With PBEsol on HSE06 geometries, we obtain for a defect pair of F on the O site and N on the O site (FO–NO) in monoclinic ZrO$_2$ (charge +1, spin 1/2, on the O site with 3 Zr at a mean 2.09 Å and the O site with 3 Zr at a mean 2.09 Å, about C1 symmetry, nucleus: Zr with 6 O at 2.06 to 2.30 Å and 1 N at 2.15 Å, 2.15 Å from the atom with the most spin) (remark: this charge is never the stable one; the isotropic part is numerically unsure by about 3 MHz; the isotropic part lacks core polarization) a ⁹¹Zr Fermi contact term A$_{iso}$ of 11.6 MHz.
With HSE06, we obtain for a defect pair of Al on the Zr site and Ta on the Hf site (AlZr–TaHf) in ordered Hf$_{0.5}$Zr$_{0.5}$O$_2$ [Pc] (polar orthorhombic phase, Hf and Zr in alternate (001) planes, charge +1, spin 1/2, about C1 symmetry, nucleus: Zr with 7 O at 2.04 to 2.30 Å, 3.67 Å from the atom with the most spin) (remark: hardly checked against measurements for such a metal; a lower, rearranged state exists; the isotropic part is numerically unsure by about 3 MHz; the isotropic part lacks core polarization) a ⁹¹Zr Fermi contact term A$_{iso}$ of 2.71 MHz.